With binary-encounter-Bethe (BEB) theory on G0W0 levels//ωB97X-D3(BJ), we obtain for gaseous InF3(C2H4) (name: (ethylene)trifluoroindium) (remark: not checked against measurements) an electron kinetic energy at the ionisation cross-section peak (E_peak) of 101 eV.

With r²SCAN, we obtain for an Al_Ge-H_i pair in hexagonal GeO2 (charge 0, C1 symmetry, local vibrational mode: the highest of 6, mainly a stretch of O-H) a fraction of the mode's kinetic energy localized on the defect's H atom of 0.94, a normalized kinetic energy distribution (KED) weight in the mode for a neighboring O atom 0.98 Å away from the defect's H of 0.06 and a polar angle θ of the displacement relative to c (defect H) of 81 degrees.

With r2SCAN+rVV10, we obtain for a lone germanium adatom on monolayer WS2 a shortest distance to an S atom at the most stable adsorption site of 2.32 Å, an adatom height at the lowest-energy site, relative to the outermost atom of the clean surface of 2.31 Å, an atoms-in-molecules (AIM) charge at the lowest-energy site of 0.24 e and an abs(μ_spin) on the adatom (Hirshfeld, lowest site) of 1.36 Bohr magnetons.

With DD-r2SCAN, we obtain for Ir on In's site in zinc-blende InP (F-43m) (in its lowest form at each charge) a lowest principal value of the elastic dipole tensor for q = +1, EF = E_VBM (positive = expansive) of -8.6 eV, an intermediate principal double-force moment of the defect (elastic dipole, positive = expansive), charge +1, Fermi level at the top of the valence band of -8.3 eV and a largest principal value of the elastic dipole tensor in charge state +1 with the Fermi level at the VBM (positive for lattice expansion) of -3.0 eV.

With DD-PBE0 on HSE06 geometries, we obtain for a C_O-Y_Zr pair in ordered Hf0.5Zr0.5O2 (#7) (polar orthorhombic phase, Hf and Zr in alternate (001) planes, charge 0, spin 1/2, on the O site with 2 Hf and 1 Zr at a mean 2.11 Å, about C1 symmetry, nucleus: Hf with 6 O at 2.05 to 2.24 Å and 1 C at 2.17 Å, 2.17 Å from the atom with the most spin) (remark: this charge is never the stable one; the isotropic part lacks core polarization) a ¹⁷⁷Hf Fermi contact hyperfine interaction of -13.8 MHz and a ¹⁷⁷Hf anisotropic hyperfine parameter b (A∥ = a + 2b) of -0.60 MHz.

With r2SCAN molecular dynamics, we obtain for the recoil ejection of Br from the surface of bare p(2×2) buckled-dimer (100) surface of germanium modified by adding 4.7 HBr per square nanometer (kick along the outward normal to the Br atom, which has 1 Br-Ge bond to the surface and is outermost, 1.28 nm² cell at 0 K, one trajectory after a recoil of 3.991 eV) an out-of-plane kinetic energy of the bromine atom at 18.39 fs of 3.19 eV, an out-of-plane kinetic energy of the bromine atom at 38.19 fs of 2.19 eV, an out-of-plane kinetic energy of the bromine atom at 60.19 fs of 1.44 eV, an out-of-plane kinetic energy of the bromine atom at 90.99 fs of 0.83 eV and an out-of-plane kinetic energy of the bromine atom at 132.79 fs of 0.52 eV.

Calculations on an Al_Hf-N_O pair in ferroelectric orthorhombic HfO2 (charge +3, spin 1/2, on the O site with 3 Hf at a mean 2.10 Å, about C1 symmetry, nucleus: Al with 4 O at 1.79 to 1.89 Å, 1 N at 1.95 Å and 2 Hf at 2.89 to 2.91 Å, part of the defect, 1.95 Å from the atom with the most spin) with HSE06 (remark: the electron may be partly the host's own; the isotropic part lacks core polarization) yield a principal ²⁷Al hyperfine coupling of smallest magnitude of 26.3 MHz, an intermediate-magnitude principal component of A(²⁷Al) of 26.9 MHz and a largest-magnitude principal component of A(²⁷Al) of 42.3 MHz.

Calculations on the band of the wag of SiH2 bonded to C and Ge (mixed with the rock of CH3 bonded to Si; Si-C stretch of CH3 bonded to Si; one mode per cell) at the reacting site after the step SiH3CH3(g) → SiH2CH3* + H* (at neighbouring atoms of two dimers in one row (bare Ge and bare Ge)) on adsorbate-free Si(001)-(2x1) (2.4 nm² cell) with rev-vdW-DF2 (remark: not checked against measurements; the product may have lower forms) yield an infrared intensity per cell for polarization perpendicular to the surface of 5.9 km/mol.

Calculations on the Si(OH)3-Ge(SiH3)3 + HO2⁻ reaction in aqueous solution (Si–Ge bond oxidation, SiGe cluster model) (3 further explicit waters, etchant at 1 mol/L, multistep oxidation) with PBE0-D3(BJ)/SMD//B3LYP-D4 (remark: this method missed its lab check; the change with temperature is unreliable; another path, with a much lower barrier, may be taken instead; ωB97M-V's barriers for Ge and SiGe are far above those from measured etch rates) yield a base-10 logarithm of the per-bond Eyring rate in s⁻¹ at 80 °C and an etchant concentration of 1 mol L⁻¹ of 6.7.

With BEEF-vdW + harmonic transition-state theory on rescaled rev-vdW-DF2 geometries and vibrations, we obtain for C out-diffusion at the N-terminated ε-TaN(10-11) surface (1.2 C atoms/nm², from its most stable site up to 2.15 Å deep to that on the surface) (remark: not checked against measurements; a host atom moved far off its site; metastable, as a structure with a displaced host atom lies lower; rough, as the saddle is mainly a motion of other atoms) a log10 k (k in s⁻¹) at 200 °C of 0.8, a log10 k (k in s⁻¹) at 300 °C of 2.9 and a log10 k (k in s⁻¹) at 400 °C of 4.4.

Calculations on an O atom (bonded to 3 Ga at 1.85 to 1.90 Å) (the 2nd highest in coupling of 3 such) in amorphous In-Ga oxide (In:Ga = 1:5) (defect-free, quenched sample 7) with HSE06 on r2SCAN geometries (remark: such values missed their lab check; a learned potential made the glass) yield a ¹⁷O quadrupole coupling C_Q (eQV_zz/h) of 6.09 MHz.

Calculations on a Ga atom (bonded to 5 O at 1.88 to 1.98 Å) in a-In–Ga–Zn–O with cation ratio In:Ga:Zn = 1:4:1 (defect-free, quenched sample 4) with HSE06 on r2SCAN geometries (remark: such values missed their lab check; a learned potential made the glass; the sign means little, as η is near 1) yield a ⁷¹Ga quadrupole coupling C_Q (eQV_zz/h) of 15.2 MHz.

Calculations on an O atom (neighbours Zn at 1.83 Å (which has 3 O), Zn at 1.97 Å (5 O), In at 2.04 Å (4 O); 2.59 Å from the defect) at an O vacancy (charge +2; the missing O was bonded to 1 In and 3 Zn; nearest metals Zn at 1.9 Å, Zn at 2.3 Å, Zn at 2.4 Å, In at 2.5 Å and In at 3.3 Å) in a-InZnO (In:Zn = 2:1) (1 eV broadening, energy scale calibrated to ZnO's measured peak) with r2SCAN with half a core hole (remark: such values missed their lab check; a learned potential made the glass) yield an onset energy of the oxygen K-edge NEXAFS spectrum at the 0.25 Mb level of 531.25 eV, an O K-edge absorption centroid position in the 528–548 eV window of 538.52 eV, an energy of the 1st of 4 peaks in the oxygen K-edge X-ray absorption spectrum of 533.1 eV, an O K-edge XAS peak position (peak 2 of 4) of 536.1 eV, a position of the 3rd of 4 oxygen K-edge X-ray absorption peaks of 541.6 eV and an E_peak (O K-edge XAS, peak 4 of 4) of 544.7 eV.

Calculations on CH3C(O)CHC(CH2)O* → CH3CCHC(CH2)O* + O* on the Ni/Si-terminated NiSi(010) surface (lattice parameters b < a < c) with rev-vdW-DF2 yield a length of the breaking C-O bond in the transition state of 1.89 Å, a ν‡ (magnitude of the imaginary frequency, fixed slab) of 276 cm⁻¹, a net Bader charge of the adsorbate at the transition state of -2.62 e and a ZPE correction to the forward barrier of -0.08 eV.

Calculations on gaseous Ru(acac)2(cod) (name: bis(acetylacetonato)(1,5-cyclooctadiene)ruthenium) with ωB97M-V//ωB97X-D3(BJ) (remark: not checked against measurements) yield a vertical IP of 6.86 eV, an ionization energy (adiabatic) of 6.43 eV, an adiabatic electron affinity EA_ad of 0.78 eV and a first VDE of the corresponding monoanion of 2.26 eV.

With PBEsol on r2SCAN geometries, we obtain for Ga_i in amorphous Ru70Ta30 (relaxed from the largest voids, mean over sites) (remark: the same calculation in r2SCAN missed its lab check; a learned potential made the glass; other atoms move most in some hops; single hops understate the barrier to diffusion) a minimum single-hop barrier of 1.55 eV.

Calculations on the etch step (*O)2GeF2 + HF(g) + H2O(g) → (*O)GeF3 + *OH + H2O(g) (HF breaking the Ge-O back bond, with H2O as the proton's relay; once the site has reacted with 1 HF; Ge in place of the reacting Si atom) on (101) surface of α-cristobalite SiO2 with a single-silanol density of 4.9 nm⁻² (1.63 nm² cell) with HSE06-D3(BJ)//r2SCAN+rVV10 with a ωB97M-V cluster correction (remark: not checked against measurements) yield an energy change on co-adsorbing the two unreacted molecules (negative means bound) of -1.36 eV, a relative energy of the separated products (separated reactants = 0) of -0.20 eV, a ΔE (separated reactants → adsorbed products) of -0.79 eV and a desorption energy of the gas-phase product of 0.58 eV.

With r²SCAN, we obtain for an O atom (bonded to 1 In, 1 Ga and 2 Zn; to 1 Ga and 2 Zn without the defect; 2.74 Å from the defect) at an O vacancy holding one H (charge -1; as H on metal; the missing O was bonded to 2 In and 2 Zn; nearest metals In at 1.6 Å, In at 2.0 Å, Zn at 2.1 Å, Zn at 3.2 Å and Zn at 3.5 Å) in amorphous In-Ga-Zn oxide (In:Ga:Zn = 5:1:3) (remark: such values missed their lab check; a learned potential made the glass; metals trap two of the electrons, and in HSE06 such forms are almost never as stable as charge +1) a ¹⁷O quadrupole coupling C_Q (eQV_zz/h) of 3.56 MHz and a ηQ of 0.69.

Calculations on the first intermediate in the aqueous cleavage of the Si-O bond of SiF3-OSiH3 (a cluster model of SiO2) by HF2⁻ (6 further explicit waters, etchant at 1 mol/L, associative path; at this point: adduct) with B3LYP-D4/C-PCM yield an internuclear distance of the scissile Si–O bond to the leaving group of 1.636 Å.

Calculations on Sc in place of one Ni atom 2.0 Å below the ferromagnetic Ni(111) surface with RPBE on rescaled rev-vdW-DF2 geometries (remark: the same calculation in rev-vdW-DF2 missed its lab check on pure metals) yield a ΔE for host + Sc(s) → host with Sc replacing one Ni + Ni(s, ferromagnetic) of -1.11 eV and a solute segregation energy (zero at the corresponding site 4.0 Å deep, negative where this site is more stable) of -0.26 eV.

Calculations on an ordinary O atom close to the interface between amorphous Al2O3 and the underlying SnO(001) (2.7 Å into the amorphous Al2O3 from interface 1, total charge +1, reaction: O-H → H on another O, sought towards the channel's middle) with r2SCAN+rVV10 + transition-state theory with a kT/h prefactor (remark: one path at one site in one model; not checked against measurements) yield a log10(k_forward [s⁻¹]), ZPE included, at 125 °C of 5.4, a log10(k_forward [s⁻¹]), ZPE included, at 400 °C of 8.7, a log10 of the ZPE-corrected reverse rate constant in s⁻¹ at 125 °C of -12.5 and a log10 of the ZPE-corrected reverse rate constant in s⁻¹ at 400 °C of -1.9.

Calculations on the reaction Si-Si + CH3OH → Si-OCH3 + H-Si of one molecule with one Si-Si bond in amorphous H12Si108 (a-Si:H, 10 at.% H) (at one 2.43 Å bond picked for a low product, with the attacked Si bonded to 4 Si, and the leaving Si to 4 Si at angles of 62°, 91° and 119° to the bond, at the transition state) with r2SCAN+rVV10 (remark: a learned potential made the glass; other bonds change too; a higher saddle may lie on the way) yield a q_Bader(attacked Si) of -0.20 e, an AIM charge on the departing silicon atom of 0.03 e, an atoms-in-molecules (AIM) net charge of the molecule's oxygen of -1.32 e and a transferred-H Bader charge of 0.02 e.

Calculations on the band of the torsion of CH3 bonded to three Mo (mixed with the rock of CH3 bonded to three Mo; one mode per cell) at the reacting site before the step Me* + H* → CH4 (earlier: CH4 dissociates at a bond to H) on bare Mo(110) (1.1 nm² cell) with rev-vdW-DF2 (remark: not checked against measurements) yield an infrared intensity per cell for polarization perpendicular to the surface of 0.0 km/mol.

With RPBE on r2SCAN+rVV10 geometries, we obtain for single Cs atom on S-deficient freestanding monolayer GaS, one S atom removed from the top surface (remark: the same calculation in r2SCAN+rVV10 missed its lab check) an E_sheet + E_free atom − E_sheet+atom at the most stable site of 1.88 eV, an energy at the penetration transition state, referenced to the free atom of 3.29 eV, a lowest-energy-site energy with respect to an adatom on the pristine monolayer of -0.94 eV and an energy of the penetration transition state referenced to the adatom on the pristine sheet of 4.23 eV.